First-principles data

r2SCAN predicts that CeNi9Ge4 in I4/mcm has a mean Ce Bader volume of 19.6 Å^3, a mean Ni Bader volume of 11.8 Å^3 and a mean Ge Bader volume of 14.0 Å^3.
r2SCAN predicts that the Zr-Ti-V compound ZrTi<sub>2</sub>V in P4/mmm has a N(E<sub>F</sub>) of 1.05 per eV per atom.
r2SCAN+rVV10 predicts that Pd(SO<sub>4</sub>)<sub>2</sub>·2H<sub>2</sub>O in P2<sub>1</sub>/c has an E<sub>hull</sub> of 0.0 meV per atom, an atomisation energy per atom of 3.97 eV atom⁻¹ and a ρ<sub>calc</sub> of 3.33 g/cc.
r2SCAN predicts that As<sub>6</sub>O<sub>24</sub>SSr<sub>10</sub> in P-3 has an electron band mass of 0.47 m0.
r2SCAN+U predicts that GeMoO<sub>5</sub>Sr in C2/c (remark: elastically unstable) has a C<sub>11</sub> of 184 GPa, a C<sub>12</sub> of 75.6 GPa, a C<sub>13</sub> of 57.8 GPa, a C<sub>22</sub> of 232 GPa, a C<sub>23</sub> of 75.7 GPa and a C<sub>33</sub> of 213 GPa.
r2SCAN gives the La-Ni-Al compound LaNi<sub>2</sub>Al in Pmmn a plasma frequency ω<sub>p</sub> of 3.36 eV, a root-mean-square Fermi velocity of 4.03 ×10⁵ m/s, a bulk resistivity × electron mean free path of 19.0 ×10⁻¹⁶ Ω m², a minimum plasma energy ħω_p of 2.26 eV, a maximum plasma frequency of 3.84 eV and a figure of merit ρλ along the optimal transport axis of 14.1 ×10⁻¹⁶ Ω m².
r2SCAN gives AsCuOTh in P4/nmm a 450 nm reflectance of 45 %, a 550 nm reflectance of 44 %, a 633 nm reflectance of 44 % and a 650 nm reflectance of 44 %.
r2SCAN gives CaMn<sub>3</sub>P<sub>2</sub> (calcium manganese phosphide) in C2/m a net magnetic moment μ of 0.00 μB per atom.